Simulation summary

## ScSi(001)/TeO2(100) interface
r2SCAN+rVV10 results
smallest cross-interface atomic separation: 1.95 angstrom
interfacial dipole energy: 0.13 eV

## crystalline ScWC2 on amorphous ZrO2 with 2 O/nm² between them
DFT-r2SCAN results
remark: a learned potential made the glass; this method failed its lab check
effective metal work function: 3.756 eV

## La0.5Bi0.5ScO3/K0.5Na0.5NbO3 heterojunction on a (001) KTaO3 substrate
a dielectric-dependent hybrid with spin–orbit coupling results
valence band discontinuity ΔEv (positive if higher in the first layer): 0.803 eV
calculated band gap Eg of the first layer: 3.815 eV
calculated band gap Eg of the second layer: 2.963 eV

## TiO(001)/TaNi3(010) interface
r2SCAN+rVV10 results
work of separation per unit area: 3.74 J/m²
smallest cross-interface atomic separation: 2.04 angstrom
junction contact potential: -1.93 eV

## a-Zn0.7Hf0.3O1.3 deposited on 4H-SiC
DFT-r2SCAN results
remark: a learned potential made the glass
insulator mass density ρ: 6.991 g/cc
high-frequency dielectric constant of the insulator: 4.045

## tetragonal YSi2(001)/RbCl(100) interface
r2SCAN+rVV10 with HSE06 band edges results
remark: this method failed a lab check: a barrier's change between two metals on one substrate
electron injection barrier: 2.70 eV
hole injection barrier: 3.59 eV

## C2/m TiO(20-1) on I-42d CuAlTe2(110)
r2SCAN+rVV10 with HSE06 band edges results
remark: this method failed a lab check: a barrier's change between two metals on one substrate
electron injection barrier: 1.38 eV
hole injection barrier: 0.73 eV

## Ti-terminated Ti5Si3(10−11)/Mg(0001) interface
r2SCAN+rVV10 results
interface separation energy: 2.14 J/m²
effective work of adhesion min(W_sep, 2γ_metal): 1.33 J/m²
θc: 0 °
interface spacing: 1.80 angstrom

## cubic C(110)/IrO2(100) interface, which rearranged
r2SCAN+rVV10 results
remark: an idealized interface; this method failed its lab check
clamped-ion inverse interface capacitance: -0.4 m²/F
added EOT (electronic response only): -0.1 angstrom

## VP(10-10)/VN(100) interface
r2SCAN+rVV10 results
work of separation per unit area: 1.74 J/m²
smallest cross-interface atomic separation: 1.69 angstrom
junction contact potential: 1.08 eV

## Ba2PdF6(100)/BiCuS2(001) interface
r2SCAN+rVV10 results
work of separation per unit area: 0.42 J/m²
smallest cross-interface atomic separation: 2.09 angstrom
interfacial dipole energy: -0.21 eV

## Ir(001) on ZrO2(101) (tetragonal zirconia structure)
r2SCAN+rVV10 results
remark: this method failed a lab check: a work of adhesion's change between two substrates
interface separation energy: 1.65 J/m²
effective work of adhesion min(W_sep, 2γ_metal): 1.65 J/m²
θc: 122 °

## baddeleyite-structured ZrO2(111)/Ga(010) interface
r2SCAN+rVV10 with HSE06 band edges results
electron injection barrier: 1.30 eV

## baddeleyite-structured ZrO2(−111)/Pd(111) interface
r2SCAN+rVV10 with HSE06 band edges results
electron injection barrier: 2.11 eV

## P21 HfZrO4(10-2) [ferroelectric hafnia (210)] on C2/c Nb2O5(100)
r2SCAN+rVV10 with HSE06 band edges results
valence band discontinuity ΔEv (positive if higher in the film): 0.68 eV
conduction band discontinuity ΔEc (positive if higher in the film): 2.29 eV

## CuGaSe2(110)/ZnGeP2(110) stack
r2SCAN+rVV10 results
remark: not checked against measurements
valence band discontinuity ΔEv (positive if higher in the film): 0.26 eV
conduction band discontinuity ΔEc (positive if higher in the film): -0.57 eV

## TeO2(110)/YOF(0001) stack
r2SCAN+rVV10 with HSE06 band edges results
valence band discontinuity ΔEv (positive if higher in the film): 0.53 eV
conduction band discontinuity ΔEc (positive if higher in the film): -2.00 eV

## Tl2PtCl6(110)/SiC2N4(110) stack
r2SCAN+rVV10 with HSE06 band edges results
valence band discontinuity ΔEv (positive if higher in the film): -0.06 eV
conduction band discontinuity ΔEc (positive if higher in the film): -3.06 eV

## Hf3Te2(001)/ZnSe(100) interface
r2SCAN+rVV10 with HSE06 band edges results
remark: this method failed a lab check: a barrier's change between two metals on one substrate
electron injection barrier: 1.29 eV
hole injection barrier: 1.05 eV

## LaRh2(110)/Cu2GeSe3(010) interface
r2SCAN+rVV10 results
smallest cross-interface atomic separation: 2.38 angstrom
interfacial dipole energy: -1.78 eV

## P212121 ZnO2H2(001) on P2/c ScNbO4(010)
r2SCAN+rVV10 with HSE06 band edges results
valence band discontinuity ΔEv (positive if higher in the film): 0.21 eV
conduction band discontinuity ΔEc (positive if higher in the film): -0.01 eV

## Sb2Te2Se(0001)/Cs2TeCl6(111) interface
r2SCAN+rVV10 results
work of separation per unit area: 0.20 J/m²
smallest cross-interface atomic separation: 3.76 angstrom
interfacial dipole energy: 0.22 eV

## TiNiSn(110)/Sb2Se3(100) stack
r2SCAN+rVV10 with HSE06 band edges results
valence band discontinuity ΔEv (positive if higher in the film): 0.20 eV
conduction band discontinuity ΔEc (positive if higher in the film): -0.54 eV

## Cr2AlC(0001)/cubic ZrO2(111) interface
r2SCAN+rVV10 with HSE06 band edges results
remark: this method failed a lab check: a barrier's change between two metals on one substrate
electron injection barrier: 1.22 eV
hole injection barrier: 3.78 eV